DFT results

formula, symmetry, theory, result
Mg2PtSi, P63/mmc, HSE06 + SOC, ni at 300 K 2.9e+21 per cm³; ni at 600 K 2.9e+21 per cm³; ni at 900 K 3e+21 per cm³
CH8BeF4LiNO, P21/c, r2SCAN+rVV10, average phonon frequency of the F atoms 294 cm⁻¹